Calculations on the (1 1 0) surface plane of gamma''-iron mononitride (6.0 Å thick) with WC yield an ionization energy of 5.04 eV. Calculations on the (010) surface of Ga2AlN3 [Imm2] (14.3 Å film) with DFT-r2SCAN yield an ionization energy of 6.12 eV. Calculations on the (11$\bar{2}$0) surface plane of ordered PbS$_{0.5}$Se$_{0.5}$ [R$\bar{3}$m, No. 166] (4.3 Å thick) with DFT (LDA) yield an ionization energy of 4.91 eV. Calculations on the (11-20) surface of KNO3 [R3m] (8.3 Å film) with DFT-r2SCAN yield an ionization energy of 6.41 eV. Calculations on an ultrathin sheet of In$_{4}$Te$_{2}$SeS [Cm, No. 8] (1 ML) with HSE06@PBE (remark: doubtful) yield an ionization energy of 5.59 eV. With DFT-PBE, we obtain for a neutral As-on-In antisite defect (AsIn) in a sheet of LuInAsCl (36-site supercell) (remark: doubtful) an ionization energy of 3.78 eV. Calculations on the (11-20) surface of GaAlO3 [R3c] (9.8 Å film) with DFT-PBEsol yield an ionization energy of 7.11 eV. Calculations on a sheet of MgCd2Cl6 [P-31m] (3 layers) with PBE+D3(BJ) yield an ionization energy of 7.93 eV. Calculations on an ultrathin sheet of MnZnBr$_{4}$ [P2/m, No. 10] (1 ML) with rev-vdW-DF2 yield an ionization energy of 6.10 eV. Calculations on the (0 1 0) surface plane of InSbTe$_{3}$ [Cc, No. 9] (8.2 Å thick) with DFT-PBE yield an ionization energy of 5.30 eV. With DFT-PBEsol, we obtain for the (11$\bar{2}$0) surface plane of CaCuP [P6$_{3}$/mmc, No. 194] (4.0 Å thick) an ionization energy of 3.84 eV. With DFT-r2SCAN, we obtain for the (11$\bar{2}$0) surface plane of Ga$_{2}$NP [R3m, No. 160] (5.3 Å thick) an ionization energy of 5.39 eV.